Simulation summary

With a mean-field microkinetic model on r2SCAN+rVV10//rev-vdW-DF2 (worse than guessing on published processes), we obtain for thermal ALD of ZrSi2 on Si-terminated ZrSi2(021) (axes c < a < b) from ZrCpCl3, then SiH3CH3 (doses: 10 Pa for 2 s then 100 Pa for 10 s, with 5 s purges) (remark: this model missed its lab check; the model has no sink for the precursor's carbon, so any that stays limits growth; no growth of ZrSi2, with solid C favoured; that may be false, as this functional puts deposition too far uphill) a net number of Si atoms deposited per unit area per cycle at 400 °C of 0.00 atoms/nm² and a net number of Zr atoms deposited per unit area per cycle at 400 °C of 0.00 atoms/nm².
With a mean-field microkinetic model on RPBE//rev-vdW-DF2 (worse than guessing on published processes), we obtain for a thermal ALD process for TiSi$_{2}$ with a TiF$_{4}$ dose, then a Si$_{2}$H$_{6}$ dose, on Si/Ti-terminated C54-TiSi$_{2}$(131) (cell axes a < b < c) (doses: 10 Pa for 2 s then 100 Pa for 10 s, with 5 s purges) (remark: this model missed its lab check; some by-products' volatility is assumed; saturation is unsure, as dense layers rebuild the surface; self-limited growth) a net number of Si atoms deposited per unit area per cycle at 400 °C of 3.5 atoms/nm² and a net number of Ti atoms deposited per unit area per cycle at 400 °C of 1.8 atoms/nm².
With a mean-field microkinetic model on r2SCAN+rVV10//rev-vdW-DF2 (worse than guessing on published processes), we obtain for thermal ALD of TiSi on Si-terminated TiSi(210) (axes b < c < a) from Ti(C6H6)2, then SiCl4, then H2 (doses: 10 Pa for 2 s then 100 Pa for 10 s then 100 Pa for 10 s, with 5 s purges) (remark: this model missed its lab check; the model has no sink for the precursor's carbon, so any that stays limits growth; some by-products' volatility is assumed; no growth of TiSi, with solid SiC favoured; that may be false, as this functional puts deposition too far uphill) a net number of Si atoms deposited per unit area per cycle at 100 °C of 0.00 atoms/nm² and a net number of Ti atoms deposited per unit area per cycle at 100 °C of 0.00 atoms/nm².